Simulation summary

fourth transition state in the aqueous cleavage of the Si-N bond of Si(NH2)2F-NHSiH3 (a cluster model of silicon nitride) by water (helped by ethylenediamine), 3 further explicit waters, etchant at 1 mol/L, associative path; at this point: Si-N breaks
functional: B3LYP-D4/C-PCM
length of the Si–N bond to the leaving group: 2.475 angstrom
abs(ν_imag): 140 cm⁻¹

fourth transition state in the aqueous cleavage of the Si-N bond of Si(NH2)2(OH)-NHSiH3 (a cluster model of silicon nitride) by two HF, 3 further explicit waters, etchant at 1 mol/L, its parts already together, associative path; at this point: H transfer
functional: B3LYP-D4/C-PCM
length of the Si–N bond to the leaving group: 1.892 angstrom
abs(ν_imag): 804 cm⁻¹

the fourth transition state in the aqueous cleavage of the Si-N bond of Si(NH2)F2-N(SiH3)2 (a cluster model of silicon nitride) by water (helped by H3PO4), 3 further explicit waters, etchant at 1 mol/L, associative path; at this point: Si-O breaks and H transfer
functional: B3LYP-D4/C-PCM
length of the Si–N bond to the leaving group: 1.767 angstrom
abs(ν_imag): 80 cm⁻¹

fifth intermediate in the aqueous cleavage of the Si-N bond of Si(NH2)3-NHSiH3 (a cluster model of silicon nitride) by acetic acid, 3 further explicit waters, etchant at 1 mol/L, associative path; at this point: adduct
functional: B3LYP-D4/C-PCM
length of the Si–N bond to the leaving group: 2.025 angstrom

second transition state for Si-N bond cleavage in the silicon nitride cluster model Si(NH2)3-NHSi(NH2)3 by HF in water, 3 further explicit waters, etchant at 1 mol/L, associative path; at this point: H transfer
functional: B3LYP-D4/C-PCM
length of the Si–N bond to the leaving group: 1.835 angstrom
abs(ν_imag): 600 cm⁻¹

the gas-phase reaction Si(CH3)2(N(CH3)2)2 + SiH(NH2)3 → SiH(CH3)2(N(CH3)2) + Si(NH2)3(N(CH3)2), second reactant: a molecular model of a hydride on nitride; surface modeled: silicon nitride
functional: ωB97X-D3(BJ)
Si–N interatomic distance for the bond that reacts in the first reactant: 1.73 angstrom
Mayer bond index for the Si-N bond that reacts in the first reactant: 1.09
Si partial charge in the first reactant (Hirshfeld scheme): 0.43 e
Si–H bond length (reacting bond, second reactant): 1.49 angstrom
Mayer bond order in reactant 2 of the Si–H bond involved in the reaction: 0.95
silicon partial charge in reactant 2 (Hirshfeld scheme): 0.42 e

intermediate in the aqueous cleavage of the Si-N bond of Si(NH2)3-NHSiF3 (a cluster model of silicon nitride) by OH⁻, 3 further explicit waters, etchant at 1 mol/L, associative path; at this point: adduct
functional: B3LYP-D4/C-PCM
length of the Si–N bond to the leaving group: 1.917 angstrom
interatomic distance between Si and O in the new bond: 1.816 angstrom
angle of the new bond relative to the bond to the leaving group: 178 degrees

gaseous Si(NEt2)(OMe)2⁺, singlet, cation of: (diethylamido)dimethoxosilicon
functional: ωB97X-D3(BJ)
Si–N interatomic distance: 1.636 angstrom
r(Si-O) (center to ligand): 1.570 angstrom
smallest angle between Si–N and Si–O bonds at the same Si atom: 118 degrees
max. bond angle N-Si-O: 125 degrees
θ_O-Si-O: 117 degrees

the first intermediate in the aqueous cleavage of the Si-N bond of SiF2-NH in the ring SiF2NH(SiH2NH)2 (a cluster model of silicon nitride) by HF2⁻, 3 further explicit waters, etchant at 1 mol/L, associative path; at this point: adduct
functional: B3LYP-D4/C-PCM
length of the Si–N bond to the leaving group: 1.757 angstrom

first intermediate for Si-N bond breaking with aqueous OH⁻ as the etching species (SiCN represented by the Si(OH)3-NHSi(CH3)3 cluster), 3 further explicit waters, etchant at 1 mol/L, associative path; at this point: adduct
functional: B3LYP-D4/C-PCM
length of the Si–N bond to the leaving group: 1.759 angstrom

second intermediate in the aqueous cleavage of the Si-N bond of SiF3-N(SiH3)2 (a cluster model of silicon nitride) by HF with H3PO4, 3 further explicit waters, etchant at 1 mol/L, its parts already together, associative path; at this point: adduct
functional: B3LYP-D4/C-PCM
length of the Si–N bond to the leaving group: 1.939 angstrom

TS1 for Si–N bond cleavage in Si(OH)3–N(SiH3)2 (silicon nitride cluster model) by HF2⁻ in water, 3 further explicit waters, etchant at 1 mol/L, associative path; at this point: Si-F forms
functional: B3LYP-D4/C-PCM
length of the Si–N bond to the leaving group: 1.738 angstrom
abs(ν_imag): 133 cm⁻¹
internuclear distance of the nascent Si–F bond: 2.149 angstrom
attack angle relative to the bond to the leaving group: 83 degrees

fifth transition state in the aqueous cleavage of the Si-N bond of Si(OSiH3)(NH2)2-NHSiH3 (a cluster model of silicon oxynitride) by HF, 3 further explicit waters, etchant at 1 mol/L, associative path; at this point: Si-N breaks
functional: B3LYP-D4/C-PCM
length of the Si–N bond to the leaving group: 2.861 angstrom
abs(ν_imag): 39 cm⁻¹

the second transition state in the aqueous cleavage of the Si-N bond of Si(NHSiH3)F2-NHSiH3 (a cluster model of silicon nitride) by HF2⁻, 3 further explicit waters, etchant at 1 mol/L, associative path; at this point: 2 H transfers
functional: B3LYP-D4/C-PCM
length of the Si–N bond to the leaving group: 1.718 angstrom
abs(ν_imag): 866 cm⁻¹

first intermediate in the aqueous cleavage of the Si-N bond of Si(OH)3-NH2 (a cluster model of silicon nitride) by acid hydrolysis with H3O⁺, 4 further explicit waters, etchant at 1 mol/L, associative path; at this point: adduct
functional: B3LYP-D4/C-PCM
length of the Si–N bond to the leaving group: 1.930 angstrom

fifth transition state in the aqueous cleavage of the Si-N bond of SiH2(NH2)-NHSiH3 (a cluster model of hydrogen-rich nitride or polysilazane) by F⁻, 3 further explicit waters, etchant at 1 mol/L, associative path; at this point: Si-N breaks
functional: B3LYP-D4/C-PCM
length of the Si–N bond to the leaving group: 2.449 angstrom
abs(ν_imag): 90 cm⁻¹

first intermediate in the aqueous cleavage of the Si-N bond of SiF-NH at a corner of the cage Si4(NH)6, whose other corners bear H (a cluster model of silicon nitride) by OH⁻, 3 further explicit waters, etchant at 1 mol/L, associative path; at this point: adduct
functional: B3LYP-D4/C-PCM
length of the Si–N bond to the leaving group: 1.786 angstrom
interatomic distance between Si and O in the new bond: 1.686 angstrom
angle of the new bond relative to the bond to the leaving group: 124 degrees

third intermediate in the aqueous cleavage of the Si-N bond of Si(NH2)2-NH in the ring Si(NH2)2NH(SiH2NH)2 (a cluster model of silicon nitride) by HF with H3O⁺, 3 further explicit waters, etchant at 1 mol/L, its parts already together, associative path; at this point: adduct
functional: B3LYP-D4/C-PCM
length of the Si–N bond to the leaving group: 1.812 angstrom

the second intermediate in the aqueous cleavage of the Si-N bond of Si(NHSiH3)3-NH2 (a cluster model of silicon nitride) by water (helped by NH3), 3 further explicit waters, etchant at 1 mol/L, associative path; at this point: adduct
functional: B3LYP-D4/C-PCM
length of the Si–N bond to the leaving group: 2.104 angstrom
interatomic distance between Si and O in the new bond: 1.678 angstrom
angle of the new bond relative to the bond to the leaving group: 87 degrees

third intermediate in the aqueous cleavage of the Si-N bond of SiH(NH2)2-NHSiH3 (a cluster model of hydrogen-rich nitride or polysilazane) by water, 3 further explicit waters, in pure water, associative path; at this point: adduct
functional: B3LYP-D4/C-PCM
length of the Si–N bond to the leaving group: 2.081 angstrom
interatomic distance between Si and O in the new bond: 1.603 angstrom
angle of the new bond relative to the bond to the leaving group: 91 degrees

second intermediate for Si-N bond breaking in silicon nitride wet etching (cluster model Si(OH)3-NHSiH3, aqueous, H2O attack assisted by H3PO4), 3 further explicit waters, etchant at 1 mol/L, associative path; at this point: adduct
functional: B3LYP-D4/C-PCM
length of the Si–N bond to the leaving group: 2.004 angstrom

intermediate 2 of the aqueous Si(OH)3-NHSiF3 + HF2⁻ reaction (silicon nitride cluster model, Si–N cleavage), 3 further explicit waters, etchant at 1 mol/L, associative path; at this point: adduct
functional: B3LYP-D4/C-PCM
length of the Si–N bond to the leaving group: 1.755 angstrom
interatomic distance between Si and F in the new bond: 1.791 angstrom
angle of the new bond relative to the bond to the leaving group: 85 degrees

the third transition state in the aqueous cleavage of the Si-N bond of Si(NH2)F2-NH2 (a cluster model of silicon nitride) by HF, 3 further explicit waters, etchant at 1 mol/L, associative path; at this point: 2 H transfers
functional: B3LYP-D4/C-PCM
length of the Si–N bond to the leaving group: 1.777 angstrom
abs(ν_imag): 734 cm⁻¹

second transition state in the aqueous cleavage of the Si-N bond of Si(OSiH3)2(OH)-NHSiH3 (a cluster model of silicon oxynitride) by F⁻, 3 further explicit waters, etchant at 1 mol/L, associative path; at this point: H transfer
functional: B3LYP-D4/C-PCM
length of the Si–N bond to the leaving group: 1.911 angstrom
abs(ν_imag): 963 cm⁻¹